First-principles data

wurtzite AlN with Zn on 4.17% of the cation sites and Hf on 4.17% of the cation sites, stress-free, one quasi-random Al44Zn2Hf2N48 cell, lowest unconstrained path found for polarization reversal in 48 formula units by LDA (remark: not checked against measurements) → switching barrier 86.3 meV per formula unit
ZrO2:Cr (Pca2₁, 12.5% cation-site substitution, 3.12% of O sites vacant for charge balance), stress-free, one quasi-random Zr28Cr4O62 cell, uniform polarization reversal with oxygen crossing the cation planes, through Pbcm by r2SCAN+rVV10 (remark: not checked against measurements; includes an atom's hop to another site) → switching barrier 149.1 meV per formula unit, energy of the reversed state relative to the start, with the dopants left in place 23.2 meV per formula unit, spontaneous polarization (half the charge switched along c) 75.0 μC/cm²
wurtzite GaN with 4.17% B on the cation sublattice, stress-free, one quasi-random Ga46B2N48 cell, uniform polarization reversal through the layered hexagonal structure by LDA (remark: not checked against measurements) → switching barrier 474.3 meV per formula unit, energy of the reversed state relative to the start, with the dopants left in place 0.0 meV per formula unit
HfO2:Ca (Pca2₁, 3.12% cation-site substitution, 1.56% of O sites vacant for charge balance), (111) film at -3% biaxial strain, one quasi-random Hf31CaO63 cell, uniform polarization reversal through the tetragonal structure by LDA (remark: not checked against measurements; the tetragonal structure is no minimum here, so the path may pass by others) → switching barrier 44.2 meV per formula unit, energy of the reversed state relative to the start, with the dopants left in place 26.1 meV per formula unit, spontaneous polarization (half the charge switched along c) 56.3 μC/cm²
wurtzite GaN with 8.33% Gd on the cation sublattice, (0001) film at +2% biaxial strain, one quasi-random Ga44Gd4N48 cell, uniform polarization reversal through the layered hexagonal structure by PBEsol (remark: not checked against measurements) → switching barrier 399.3 meV per formula unit, energy of the reversed state relative to the start, with the dopants left in place 0.4 meV per formula unit
wurtzite Ga0.75Sc0.25N with 2.08% In on the cation sublattice, stress-free, one quasi-random Ga35Sc12InN48 cell, lowest unconstrained path found for polarization reversal in 48 formula units by PBEsol (remark: not checked against measurements) → switching barrier 88.5 meV per formula unit
polar Pca2₁ phase of Hf0.5Zr0.5O2 doped with N on 3.12% of anion sites and compensated by vacancies on 1.56% of O sites, stress-free, one quasi-random Hf16Zr16O61N2 cell, uniform polarization reversal through the tetragonal structure by r2SCAN+rVV10 (remark: not checked against measurements) → switching barrier 49.5 meV per formula unit, energy of the reversed state relative to the start, with the dopants left in place 12.2 meV per formula unit, spontaneous polarization (half the charge switched along c) 49.4 μC/cm²
wurtzite GaN with Mg on 8.33% of the cation sites and Si on 8.33% of the cation sites, stress-free, one quasi-random Ga40Mg4Si4N48 cell, uniform polarization reversal through the layered hexagonal structure by LDA (remark: not checked against measurements) → switching barrier 428.2 meV per formula unit, energy of the reversed state relative to the start, with the dopants left in place 2.1 meV per formula unit, spontaneous polarization (half the charge switched along c) 137.2 μC/cm²
cation-codoped polar orthorhombic ZrO2 containing Ga (6.25% of cation sites) and Nb (6.25% of cation sites), stress-free, one quasi-random Zr28Ga2Nb2O64 cell, uniform polarization reversal through the tetragonal structure by r2SCAN (remark: not checked against measurements) → switching barrier 18.0 meV per formula unit, energy of the reversed state relative to the start, with the dopants left in place 3.1 meV per formula unit, spontaneous polarization (half the charge switched along c) 45.6 μC/cm²
polar orthorhombic (Pca21) ZrO2 with In on 6.25% of the cation sites and compensating vacancies on 1.56% of the O sites, stress-free, one quasi-random Zr30In2O63 cell, uniform polarization reversal with the polar and spacer layers swapping roles by PBEsol (remark: not checked against measurements) → switching barrier 35.7 meV per formula unit, energy of the reversed state relative to the start, with the dopants left in place 10.6 meV per formula unit, spontaneous polarization (half the charge switched along c) 50.2 μC/cm²
wurtzite Al0.67Sc0.33N with 16.7% B on the cation sublattice, (0001) film at 0% biaxial strain, one quasi-random Al24Sc16B8N48 cell, uniform polarization reversal through the layered hexagonal structure by LDA (remark: not checked against measurements) → switching barrier 200.3 meV per formula unit, energy of the reversed state relative to the start, with the dopants left in place 35.7 meV per formula unit
polar o-ZrO2 (Pca2_1) with a cation sublattice that is 6.25% Mo and 3.12% vacant, the vacancies compensating the Mo, stress-free, one quasi-random Zr29Mo2O64 cell, uniform polarization reversal through the tetragonal structure by r2SCAN (remark: not checked against measurements) → switching barrier 27.1 meV per formula unit, energy of the reversed state relative to the start, with the dopants left in place 5.5 meV per formula unit, spontaneous polarization (half the charge switched along c) 48.8 μC/cm²
polar orthorhombic (Pca21) HfO2 with La on 6.25% of the cation sites and compensating vacancies on 1.56% of the O sites, stress-free, one quasi-random Hf30La2O63 cell, uniform polarization reversal through the tetragonal structure by LDA (remark: not checked against measurements; the tetragonal structure is distorted) → switching barrier 63.7 meV per formula unit, energy of the reversed state relative to the start, with the dopants left in place 43.4 meV per formula unit, spontaneous polarization (half the charge switched along c) 50.2 μC/cm²
HfO2:Yb (Pca2₁, 12.5% cation-site substitution, 3.12% of O sites vacant for charge balance), stress-free, one quasi-random Hf28Yb4O62 cell, uniform polarization reversal with the polar and spacer layers swapping roles by r2SCAN (remark: not checked against measurements) → switching barrier 50.5 meV per formula unit, energy of the reversed state relative to the start, with the dopants left in place 36.5 meV per formula unit, spontaneous polarization (half the charge switched along c) 42.6 μC/cm²
orthorhombic (oIII, Pca2_1) Hf0.25Zr0.75O2 with 1.56% of its oxygen sites left vacant without charge compensation, stress-free, one quasi-random Zr24Hf8O63 cell, uniform polarization reversal through the tetragonal structure by LDA (remark: not checked against measurements) → switching barrier 47.4 meV per formula unit, energy of the reversed state relative to the start, with the dopants left in place 0.9 meV per formula unit, spontaneous polarization (half the charge switched along c) 57.7 μC/cm²
wurtzite GaN co-doped with Ca (12.5% of cation sites) and Si (12.5% of cation sites), stress-free, one quasi-random Ga36Ca6Si6N48 cell, lowest unconstrained path found for polarization reversal in 48 formula units by r2SCAN (remark: not checked against measurements) → switching barrier 85.1 meV per formula unit
ZrO2:Mg (Pca2₁, 3.12% cation-site substitution, 1.56% of O sites vacant for charge balance), (111) film at -1% biaxial strain, one quasi-random Zr31MgO63 cell, uniform polarization reversal with oxygen crossing the cation planes, through Pbcm by r2SCAN (remark: not checked against measurements) → switching barrier 131.3 meV per formula unit, energy of the reversed state relative to the start, with the dopants left in place 0.3 meV per formula unit, spontaneous polarization (half the charge switched along c) 65.9 μC/cm²
orthorhombic Pca2₁ Hf0.5Zr0.5O2, (111) film at -1% biaxial strain, one quasi-random Hf16Zr16O64 cell, uniform polarization reversal through the tetragonal structure by r2SCAN (remark: not checked against measurements) → switching barrier 60.7 meV per formula unit, spontaneous polarization (half the charge switched along c) 54.2 μC/cm²
polar orthorhombic (Pca21) Hf0.5Zr0.5O2 with Ce on 6.25% of the cation sites, (001) film at -3% biaxial strain, one quasi-random Hf15Zr15Ce2O64 cell, uniform polarization reversal with oxygen crossing the cation planes, through Pbcm by PBEsol (remark: not checked against measurements) → switching barrier 107.3 meV per formula unit, energy of the reversed state relative to the start, with the dopants left in place -0.4 meV per formula unit, spontaneous polarization (half the charge switched along c) 67.6 μC/cm²
wurtzite Al0.67Sc0.33N co-doped with Ca (2.08% of cation sites) and Hf (2.08% of cation sites), stress-free, one quasi-random Al30Sc16HfCaN48 cell, uniform polarization reversal through the layered hexagonal structure by r2SCAN+rVV10 (remark: not checked against measurements) → switching barrier 76.3 meV per formula unit, energy of the reversed state relative to the start, with the dopants left in place 7.6 meV per formula unit, spontaneous polarization (half the charge switched along c) 106.6 μC/cm²
ZrO2:Sc (Pca2₁, 6.25% cation-site substitution, 1.56% of O sites vacant for charge balance), (001) film at +1% biaxial strain, one quasi-random Zr30Sc2O63 cell, lowest unconstrained path found for polarization reversal in 32 formula units by LDA (remark: not checked against measurements; the path passes a structure below both polar states) → switching barrier 28.7 meV per formula unit
wurtzite GaN co-doped with Zn (4.17% of cation sites) and Hf (4.17% of cation sites), stress-free, one quasi-random Ga44Zn2Hf2N48 cell, lowest unconstrained path found for polarization reversal in 48 formula units by r2SCAN (remark: not checked against measurements) → switching barrier 110.1 meV per formula unit
polar orthorhombic (Pca21) ZrO2 with Ti on 6.25% of the cation sites, (111) film at -3% biaxial strain, one quasi-random Zr30Ti2O64 cell, lowest unconstrained path found for polarization reversal in 32 formula units by HSE06 on r2SCAN+rVV10 geometries (remark: not checked against measurements; the path passes a structure below both polar states) → switching barrier 17.5 meV per formula unit
Hf0.5Zr0.5O2:Y (Pca2₁, 6.25% cation-site substitution, 1.56% of O sites vacant for charge balance), (111) film at +1% biaxial strain, one quasi-random Hf15Zr15Y2O63 cell, uniform polarization reversal with the polar and spacer layers swapping roles by PBEsol (remark: not checked against measurements) → switching barrier 38.2 meV per formula unit, energy of the reversed state relative to the start, with the dopants left in place 13.5 meV per formula unit, spontaneous polarization (half the charge switched along c) 46.5 μC/cm²